First-principles data

Task: estimate the r2SCAN on r2SCAN+rVV10 geometries result for a surface Rh atom (bonded to 9 Rh, and to N of the adsorbate; 0.1 Å above the adsorbate-free surface's top heavy atom; one of 2 alike) beside intact adsorbed N2H4 on clean Rh(111) (coverage 1.01 per nm²).
Answer: Rh Bader charge (ground state) 0.08 e and Bader charge on core-ionised Rh, counting the hole's positive charge -0.04 e